Formula	Symmetry	Case	Method	Average DOS within approximately ±0.2 eV of the Fermi level [states/eV per atom]
AlCu3Nb	No. 63	-0.75% strain applied along the [001] axis	r2SCAN+SOC	0.442